trigonal Hf2NbTe6 in P-31m, #162, P-31m ordering, 67% unlike pairs by DFT (r2SCAN) -> near-Fermi-level density of states (DOS, window half-width ≈ 0.4 eV) 0.507 states/eV per atom
SnPt3Te8 in P2/m, -1.5% biaxial strain in the (010) plane by TASK -> near-Fermi-level density of states (DOS, window half-width ≈ 0.4 eV) 0.279 states/eV per atom
trigonal Pb4GeSi7 in P3m1, #156, at a pressure of 8 GPa by TASK -> near-Fermi-level density of states (DOS, window half-width ≈ 0.4 eV) 0.212 states/eV per atom
trigonal TaWNb2S8 in P3m1, #156 by DFT (LDA) -> near-Fermi-level density of states (DOS, window half-width ≈ 0.4 eV) 0.523 states/eV per atom
trigonal Au2GeSe3 in P31m, #157 by DFT (r2SCAN) -> near-Fermi-level density of states (DOS, window half-width ≈ 0.4 eV) 0.491 states/eV per atom
tetragonal NbSi5C6 in P-4m2, #115 by DFT (r2SCAN) -> near-Fermi-level density of states (DOS, window half-width ≈ 0.4 eV) 0.244 states/eV per atom, G_Hill 128.0 GPa, Young's modulus (Voigt–Reuss–Hill average) 320.9 GPa, elastic modulus C11 459.9 GPa, elastic modulus C12 34.79 GPa, elastic modulus C13 147.6 GPa
rhombohedral Si9C7 in R3m, #160, at a pressure of 0.5 GPa by r2SCAN+rVV10 (remark: doubtful) -> near-Fermi-level density of states (DOS, window half-width ≈ 0.4 eV) 0.209 states/eV per atom
orthorhombic Ni8Zn5HgGe2 in Cmmm, #65, (001) biaxial strain, ε = +1.6% by DFT (PBEsol) -> near-Fermi-level density of states (DOS, window half-width ≈ 0.4 eV) 0.490 states/eV per atom, energy difference ΔE with respect to the unstrained lattice 1.705 meV per atom, ⟨σ∥⟩ (tension positive) 2.072 GPa
tetragonal Ni9ZnBi2 in P4/mmm, #123 by DFT (PBEsol) -> near-Fermi-level density of states (DOS, window half-width ≈ 0.4 eV) 0.832 states/eV per atom, spin polarisation in the vicinity of the Fermi level -8.30 %, G_Hill 70.23 GPa, Young's modulus (Voigt–Reuss–Hill average) 185.7 GPa, elastic modulus C11 257.0 GPa, elastic modulus C12 127.6 GPa
Au6Mn5 in Immm by DFT (r2SCAN) (remark: not the ground state) -> near-Fermi-level density of states (DOS, window half-width ≈ 0.4 eV) 0.434 states/eV per atom, spin polarisation in the vicinity of the Fermi level -34.22 %, maximum local spin moment 4.177 μB
rhombohedral MgMn6Se5Te2 in R3m, #160 by DFT (PBEsol) -> near-Fermi-level density of states (DOS, window half-width ≈ 0.4 eV) 0.472 states/eV per atom, spin polarisation in the vicinity of the Fermi level -63.69 %, maximum local spin moment 4.334 μB
triclinic Co4Pd5PtNi2 in P1, #1, P1 ordering, 25% unlike pairs by hybrid DFT (HSE06) (remark: doubtful: the cells may be in different spin or electronic states, so their differences needn't come from the stated change) -> near-Fermi-level density of states (DOS, window half-width ≈ 0.4 eV) 0.291 states/eV per atom, spin polarisation in the vicinity of the Fermi level -22.60 %, maximum local spin moment 2.265 μB
tetragonal Sr3W2N6 in I4/mmm, #139, lattice fixed to that of Ca3W2N6 by vdW-DF-cx -> near-Fermi-level density of states (DOS, window half-width ≈ 0.4 eV) 0.104 states/eV per atom
MoSn4 in I-42m by DFT (LDA) -> near-Fermi-level density of states (DOS, window half-width ≈ 0.4 eV) 0.591 states/eV per atom
trigonal TiReS4 in P-3m1, #164 by DFT (LDA) -> near-Fermi-level density of states (DOS, window half-width ≈ 0.4 eV) 0.621 states/eV per atom, maximum local spin moment 0.000 μB
W4PtGaS8 in F-43m by GFN1-xTB (tight binding) (remark: doubtful: the average over energy may be far from the value at the Fermi level itself, and can even change the other way) -> near-Fermi-level density of states (DOS, window half-width ≈ 0.4 eV) 0.460 states/eV per atom